{"compound": "monoclinic hafnium oxide", "space_group": "P21/c, No. 14", "system": "complex formed by a W atom occupying a Hf lattice site and a La atom occupying a Hf lattice site, charge -1, spin 1, about C1 symmetry, nucleus: O with 2 Hf at 2.05 to 2.09 Å and 1 W at 2.08 Å, 2.08 Å from the atom with the most spin", "method": "PBEsol on HSE06 geometries", "¹⁷O isotropic hyperfine coupling constant [MHz]": 2.94, "axial component of the ¹⁷O hyperfine tensor, (A∥ − A_iso)/2 [MHz]": -2.48, "nuclear quadrupole coupling constant of ¹⁷O [MHz]": -2.87, "site spin magnetisation (Voronoi-cell integration) [electrons]": 0.085}
{"compound": "MgO (magnesium oxide)", "system": "complex formed by the Mg vacancy and a Li atom occupying a Mg lattice site, charge -1, spin 1, about C2v symmetry, nucleus: O with 6 Mg at 2.09 to 2.15 Å, 2.89 Å from the atom with the most spin, mean of 2 alike", "method": "DD-PBE0 on HSE06 geometries", "¹⁷O isotropic hyperfine coupling constant [MHz]": -2.50, "axial component of the ¹⁷O hyperfine tensor, (A∥ − A_iso)/2 [MHz]": -2.89, "nuclear quadrupole coupling constant of ¹⁷O [MHz]": -0.75, "site spin magnetisation (Voronoi-cell integration) [electrons]": 0.030}